Simulation summary

Q: What does RPBE on rescaled PBEsol geometries give for a large monolayer-high island on the (110) surface of nickel monoaluminide (NiAl) (Pm-3m) (unreconstructed, Wulff construction at 0 K using steps along [1-10], [1-11] and [001]) (remark: the same calculation in r2SCAN+rVV10 missed its lab check)?
A: The greatest island width divided by narrowest island width is 1.18, the fraction of the island perimeter made up of steps along [1-10] is 20 %, the fraction of the island perimeter made up of steps along [1-11] is 44 % and the fraction of the island perimeter made up of steps along [001] is 35 %.

Task: estimate the GGA-PBEsol result for a large monolayer-high island on the (100) surface of iridium (Ir) (Fm-3m) (no reconstruction, equilibrium shape at 0 K from the energies of steps running along [010] and [011]) (remark: the same calculation in r2SCAN+rVV10 missed its lab check; not converged with the slab's thickness or the k-mesh).
Answer: greatest island width divided by narrowest island width 1.41, fraction of the island perimeter made up of steps along [010] 0.0 % and fraction of the island perimeter made up of steps along [011] 100 %